Calculated properties

Ge(OH)F2-SiH3 + H2O2 reaction in water (Ge–Si bond oxidation, cluster model of SiGe), 3 further explicit waters, etchant at 1 mol/L, multistep oxidation by r2SCAN-D4/SMD//B3LYP-D4 (remark: this method missed its lab check; ωB97M-V's barriers for Ge and SiGe are far above those from measured etch rates) → maximum Gibbs energy rise from the reactants or any minimum to a later transition state at 25 °C 50.5 kJ/mol, base-10 logarithm of the per-bond Eyring rate in s⁻¹ at 25 °C and an etchant concentration of 1 mol L⁻¹ 4.0
the aqueous cleavage of the Zr-O bond of Zr(OH)3-OZr(OH)3 (a cluster model of ZrO2) by water, 1 further explicit water, in pure water, hydrolysis by ωB97M-V/SMD//B3LYP-D4 (remark: this method missed its lab check; the metal has fewer neighbors than in many solids, so may react far more easily than its film; the metal may hold too few waters; ωB97M-V's barriers on metals are below measured ones; forms with a further bridge, which can be much lower, were left out) → maximum Gibbs energy rise from the reactants or any minimum to a later transition state at 25 °C 50.1 kJ/mol, base-10 logarithm of the per-bond Eyring rate (s⁻¹) in neat water at 25 °C 4.0
H2O cleavage of the Si–O bond of Si(OH)2–O within the ring Si(OH)2O(SiH2O)2, a strained SiO2 model cluster, with NH3 assistance in aqueous solution, 3 further explicit waters, etchant at 1 mol/L, associative path by ωB97M-V/SMD//B3LYP-D4 (remark: this method missed its lab check) → maximum Gibbs energy rise from the reactants or any minimum to a later transition state at 25 °C 50.4 kJ/mol, base-10 logarithm of the per-bond Eyring rate in s⁻¹ at 25 °C and an etchant concentration of 1 mol L⁻¹ 4.0, log k2 (Eyring, per bond, k2 in M⁻¹ s⁻¹, 25 °C, infinite dilution) 4.0
aqueous cleavage of the Si-H bond of SiH2(NH2)-H (a cluster model of hydrogen-rich nitride or polysilazane) by water, 3 further explicit waters, in pure water, associative path by PBE0-D3(BJ)/SMD//B3LYP-D4 (remark: this method missed its lab check; probably overstates the barrier, as another protonated group would leave first) → maximum Gibbs energy rise from the reactants or any minimum to a later transition state at 25 °C 90.6 kJ/mol, base-10 logarithm of the per-bond Eyring rate (s⁻¹) in neat water at 25 °C -3.1
the aqueous cleavage of the Si-Si bond of SiH(SiH3)(OH)-SiH3 (a cluster model of silicon) by OH⁻ with N(CH3)4⁺, 3 further explicit waters, etchant at 1 mol/L, its parts already together, associative path by ωB97M-V/C-PCM//B3LYP-D4 (remark: this method missed its lab check) → maximum Gibbs energy rise from the reactants or any minimum to a later transition state at 25 °C 54.4 kJ/mol, log10 of the pseudo-first-order Eyring rate constant per bond in s⁻¹ at 25 °C and 1 mol/L preassociated etchant 3.3
Si–N scission in SiCN by F⁻(aq) with NH4⁺(aq) (cluster model: Si(CH3)3-NHSiH3), 3 further explicit waters, etchant at 1 mol/L, its parts already together, associative path by PBE0-D3(BJ)/SMD//B3LYP-D4 (remark: this method missed its lab check; ωB97M-V's Si-N barriers are far below those from measured etch rates) → maximum Gibbs energy rise from the reactants or any minimum to a later transition state at 25 °C 76.4 kJ/mol, log10 of the pseudo-first-order Eyring rate constant per bond in s⁻¹ at 25 °C and 1 mol/L preassociated etchant -0.6
HF attack on a Si(OH)2F-OSiH3 cluster representing SiO2 with Si–O bond rupture in aqueous medium, 4 further explicit waters, etchant at 1 mol/L, associative path by DLPNO-CCSD(T)/CBS//B3LYP-D4 plus ωB97M-V/SMD solvation (remark: this method missed its lab check) → maximum Gibbs energy rise from the reactants or any minimum to a later transition state at 25 °C 48.7 kJ/mol, base-10 logarithm of the per-bond Eyring rate in s⁻¹ at 25 °C and an etchant concentration of 1 mol L⁻¹ 4.3
oxidation of the Si–H bond in the silicon cluster model SiH(SiH3)2–H by aqueous H2O2, 6 further explicit waters, etchant at 1 mol/L, an alternative to the lowest path found, one-step oxidation by ωB97M-V/SMD//B3LYP-D4 (remark: this method missed its lab check) → maximum Gibbs energy rise from the reactants or any minimum to a later transition state at 25 °C 145.6 kJ/mol
HCl attack on a Zr(OH)F2-OZr(OH)3 cluster representing ZrO2 with Zr–O bond rupture in aqueous medium, 3 further explicit waters, etchant at 1 mol/L, its parts already together, a path on which the metal first binds the new group by LC-ωPBE-D3(BJ)/SMD//B3LYP-D4 (remark: this method missed its lab check; the metal has fewer neighbors than in many solids, so may react far more easily than its film; the metal may hold too few waters; ωB97M-V's barriers on metals are below measured ones; forms with a further bridge, which can be much lower, were left out) → maximum Gibbs energy rise from the reactants or any minimum to a later transition state at 25 °C 54.0 kJ/mol, log10 of the pseudo-first-order Eyring rate constant per bond in s⁻¹ at 25 °C and 1 mol/L preassociated etchant 3.3
the aqueous cleavage of the Sn-O bond of Sn(OH)3-OSn(OH)3 (a cluster model of SnO2) by HF2⁻, 4 further explicit waters, etchant at 1 mol/L, a path on which the metal first binds the new group by r2SCAN-D4/SMD//B3LYP-D4 (remark: this method missed its lab check; the metal has fewer neighbors than in many solids, so may react far more easily than its film; the metal may hold too few waters; ωB97M-V's barriers on metals are below measured ones; forms with a further bridge, which can be much lower, were left out) → maximum Gibbs energy rise from the reactants or any minimum to a later transition state at 25 °C 55.1 kJ/mol, base-10 logarithm of the per-bond Eyring rate in s⁻¹ at 25 °C and an etchant concentration of 1 mol L⁻¹ 3.1
aqueous cleavage of the Si-H bond of SiF3-H by F⁻ with NH4⁺, 3 further explicit waters, etchant at 1 mol/L, its parts already together, an alternative to the lowest path found, associative path by ωB97M-V/C-PCM//B3LYP-D4 (remark: this method missed its lab check; rough, as a constrained structure stands in for a saddle) → maximum Gibbs energy rise from the reactants or any minimum to a later transition state at 25 °C 75.0 kJ/mol
cleavage of the Si–O bond in the Al silicate model cluster Si(OH)3-OAl(OH)2(H2O) by aqueous HF, 3 further explicit waters, etchant at 1 mol/L, associative path by PBE0-D3(BJ)/SMD//B3LYP-D4 (remark: this method missed its lab check; the metal has fewer neighbors than in many solids, so may react far more easily than its film; the metal may hold too few waters; forms with a further bridge, which can be much lower, were left out) → maximum Gibbs energy rise from the reactants or any minimum to a later transition state at 25 °C 54.0 kJ/mol, base-10 logarithm of the per-bond Eyring rate in s⁻¹ at 25 °C and an etchant concentration of 1 mol L⁻¹ 3.3
Si–N bond cleavage by H2O, aided by H2PO4⁻(aq), in the Si(NHSiH3)3-NH2 cluster model of silicon nitride, 3 further explicit waters, etchant at 1 mol/L, associative path by PBE0-D3(BJ)/SMD//B3LYP-D4 (remark: this method missed its lab check; another of the molecules may react from a side branch more easily; ωB97M-V's Si-N barriers are far below those from measured etch rates) → maximum Gibbs energy rise from the reactants or any minimum to a later transition state at 25 °C 37.8 kJ/mol, base-10 logarithm of the per-bond Eyring rate in s⁻¹ at 25 °C and an etchant concentration of 1 mol L⁻¹ 6.2
oxidation by aqueous HO2⁻ of the Si–H bond in silicon modeled as a SiH(SiH3)2–H cluster, no further explicit waters, etchant at 1 mol/L, multistep oxidation by r2SCAN-D4/SMD//B3LYP-D4 (remark: this method missed its lab check; with so few waters the barrier may be far off) → maximum Gibbs energy rise from the reactants or any minimum to a later transition state at 25 °C 22.5 kJ/mol, base-10 logarithm of the per-bond Eyring rate in s⁻¹ at 25 °C and an etchant concentration of 1 mol L⁻¹ 8.9
the aqueous cleavage of the Ga-As bond of Ga(OH)2(H2O)-AsH2 (a cluster model of GaAs) by HF, 4 further explicit waters, etchant at 1 mol/L, a path on which the metal first binds the new group by ωB97M-V/C-PCM//B3LYP-D4 (remark: this method missed its lab check; the metal has fewer neighbors than in many solids, so may react far more easily than its film; the metal may hold too few waters; ωB97M-V's barriers on metals are below measured ones) → maximum Gibbs energy rise from the reactants or any minimum to a later transition state at 25 °C 91.4 kJ/mol, base-10 logarithm of the per-bond Eyring rate in s⁻¹ at 25 °C and an etchant concentration of 1 mol L⁻¹ -3.2
the aqueous cleavage of the Si-O bond of Si(OH)3-OC(O)CH3 (a cluster model of deposited SiO2) by OH⁻, 3 further explicit waters, etchant at 1 mol/L, associative path by ωB97M-V/SMD//B3LYP-D4 (remark: this method missed its lab check) → maximum Gibbs energy rise from the reactants or any minimum to a later transition state at 25 °C 51.0 kJ/mol, base-10 logarithm of the per-bond Eyring rate in s⁻¹ at 25 °C and an etchant concentration of 1 mol L⁻¹ 3.9, log k2 (Eyring, per bond, k2 in M⁻¹ s⁻¹, 25 °C, infinite dilution) 7.5